Calculated properties

With r2SCAN meta-GGA, we obtain for the (001) surface of CaCuAuSi2 in I-4m2 (ending in half a plane of Ca over Si) a work function of 2.99 eV.
Calculations on substitutional arsenic paired with a single vacancy in diamond (C) with r2SCAN meta-GGA yield a transition level above valence band (+1/0) of 0.23 eV and a transition level above valence band (0/-1) of 1.00 eV.